First-principles data

InBi2YO6 (space group No. 14), at 300 K by DFT (r2SCAN) => κph 3.6 W m⁻¹ K⁻¹, lattice thermal conductivity κ_pure of isotopically pure material 3.6 W m⁻¹ K⁻¹, lattice thermal conductivity of a polycrystal with 100 nm grains 2.6 W m⁻¹ K⁻¹, thermal diffusivity of the lattice 1.5 mm²/s, CV 2.44 MJ/(m³ K), heat-capacity-weighted relative anharmonic linewidth (% of phonon frequency) 2.8
behoite (beryllium dihydroxide) by hybrid DFT (HSE06) => high-frequency dielectric constant 2.36, refraction index 1.53, birefringence Δn 0.015, R (below Eg) 0.045, electronic dipole polarizability 2.70 Å³ per formula unit; vs observed: refractive index 1.544 (behoite (β), mean or single listed index)